First-principles data

Compound, Case, Method, Remark, Result
a-InGaZnO₄ cooled at a rate of 3 × 10¹² K/s, "O atom (bonded to 3 In; 1.70 Å from the defect) at interstitial H (charge +1; as a hydroxyl; nearest metals Ga at 2.3 Å, In at 2.5 Å, In at 2.8 Å, In at 3.1 Å and Zn at 3.2 Å)", DFT-r2SCAN, such values missed their lab check; a learned potential made the glass, nuclear quadrupole coupling constant C_Q of ¹⁷O -4.17 MHz; quadrupole asymmetry parameter η 0.80
amorphous In-Ga-Zn oxide (In:Ga:Zn = 5:1:3), "O atom (bonded to 2 In and 2 Zn; 3.24 Å from the defect) at an O vacancy (charge 0; the missing O was bonded to 2 In and 1 Zn; nearest metals In at 1.4 Å, In at 2.1 Å, Zn at 2.2 Å, In at 3.2 Å and Zn at 3.3 Å)", LAK on r2SCAN geometries, such values missed their lab check; a learned potential made the glass, nuclear quadrupole coupling constant C_Q of ¹⁷O 4.99 MHz
amorphous oxide with a metal composition of In:Ga:Zn = 1:2:1, "O atom (bonded to 1 In, 2 Ga and 1 Zn at 1.85 to 2.24 Å) (the lower in coupling of 2 such), defect-free, quenched sample 1", LAK on r2SCAN geometries, such values missed their lab check; a learned potential made the glass, nuclear quadrupole coupling constant C_Q of ¹⁷O -2.16 MHz
amorphous oxide with a metal composition of In:Ga:Zn = 2:3:1, "O atom (bonded to 2 Ga and 1 Zn; 2.74 Å from the defect) at an O vacancy (charge 0; the missing O was bonded to 1 In and 2 Ga; nearest metals In at 1.4 Å, Ga at 2.0 Å, Ga at 2.5 Å, Zn at 3.5 Å and Ga at 3.5 Å)", DFT-r2SCAN, such values missed their lab check; a learned potential made the glass, nuclear quadrupole coupling constant C_Q of ¹⁷O 4.54 MHz; quadrupole asymmetry parameter η 0.67
amorphous oxide with a metal composition of In:Ga:Zn = 1:1:2, "O atom (bonded to 2 In and 2 Zn; 2.62 Å from the defect) at an O vacancy holding one H (charge -1; as H on metal; the missing O was bonded to 2 Ga and 1 Zn; nearest metals Ga at 1.6 Å, Zn at 2.0 Å, In at 3.0 Å, Zn at 3.2 Å and Zn at 3.4 Å)", LAK on r2SCAN geometries, "such values missed their lab check; a learned potential made the glass; it may ionize in a larger cell; metals trap two of the electrons, and in HSE06 such forms are almost never as stable as charge +1; includes a lasting rearrangement of the glass", nuclear quadrupole coupling constant C_Q of ¹⁷O -2.51 MHz
amorphous oxide with a metal composition of In:Ga:Zn = 3:1:2, "O atom (bonded to 3 Ga; 2.67 Å from the defect) at interstitial H (charge -1; as H on metal; nearest metals Zn at 1.7 Å, Ga at 1.8 Å, In at 2.6 Å, Ga at 3.2 Å and Zn at 3.2 Å)", LAK on r2SCAN geometries, such values missed their lab check; a learned potential made the glass; usually not the lowest form at this charge, nuclear quadrupole coupling constant C_Q of ¹⁷O 4.81 MHz
amorphous oxide with a metal composition of In:Ga:Zn = 4:2:3, "O atom (bonded to 1 In and 3 Zn at 1.93 to 2.25 Å), defect-free, quenched sample 6", LAK on r2SCAN geometries, "such values missed their lab check; a learned potential made the glass; the sign means little, as η is near 1", nuclear quadrupole coupling constant C_Q of ¹⁷O 2.08 MHz
In₂O₃ in the amorphous phase, "O atom (bonded to 4 In; 3.24 Å from the defect) at an O vacancy (charge 0; the missing O was bonded to 4 In; nearest metals In at 1.6 Å, In at 2.1 Å, In at 2.1 Å and In at 2.7 Å)", DFT-r2SCAN, such values missed their lab check; a learned potential made the glass; it may ionize in a larger cell, nuclear quadrupole coupling constant C_Q of ¹⁷O -3.21 MHz; quadrupole asymmetry parameter η 0.38
"indium zinc oxide (amorphous, 1 In per 1 Zn)", "O atom (bonded to 3 In and 1 Zn; 2.92 Å from the defect) at an O vacancy holding one H (charge -1; as H on metal; the missing O was bonded to 3 In and 1 Zn; nearest metals In at 1.7 Å, In at 2.3 Å, In at 2.5 Å, In at 2.5 Å and Zn at 3.5 Å)", LAK on r2SCAN geometries, "such values missed their lab check; a learned potential made the glass; it may ionize in a larger cell; metals trap two of the electrons, and in HSE06 such forms are almost never as stable as charge +1; the sign means little, as η is near 1", nuclear quadrupole coupling constant C_Q of ¹⁷O -2.57 MHz
amorphous oxide with a metal composition of In:Ga:Zn = 5:1:6, "O atom (bonded to 1 In and 2 Zn at 1.90 to 2.22 Å), defect-free, quenched sample 4", LAK on r2SCAN geometries, such values missed their lab check; a learned potential made the glass, nuclear quadrupole coupling constant C_Q of ¹⁷O -3.11 MHz